First-principles data

bare TiN(100) versus amorphous SiO2 with 4.1 OH per nm², initial uptake of (1-ethyl-1,4-cyclohexadiene)(ethylbenzene)ruthenium after the inhibitor aniline (100 Pa; a full layer wherever it stays), precursor at 10 Pa
functional: transition-state theory on r2SCAN+rVV10 (no better than guessing on published processes)
remark: this method missed its lab check on sticking probabilities; first steps on ideal surfaces, not a film's selectivity; one patch of a glass that a learned potential made; the limits are for a further step that takes 1 s or no time; the reference surface relaxed to a lower form; the slab has a lower form; this approach missed its lab check on selectivity; uptake on SiO2 is rough; uptake on TiN(100) is rough
lower-bound estimate of the decadic logarithm of the uptake-rate ratio of TiN(100) to SiO$_2$ at 150 °C: -70.3
lower-bound estimate of the decadic logarithm of the uptake-rate ratio of TiN(100) to SiO$_2$ at 250 °C: -57.6
lower-bound estimate of the decadic logarithm of the uptake-rate ratio of TiN(100) to SiO$_2$ at 350 °C: -48.5
upper bound of the log10 uptake-rate ratio of TiN(100) to SiO$_2$ at 150 °C: -65.9
upper bound of the log10 uptake-rate ratio of TiN(100) to SiO$_2$ at 250 °C: -50.4
upper bound of the log10 uptake-rate ratio of TiN(100) to SiO$_2$ at 350 °C: -40.9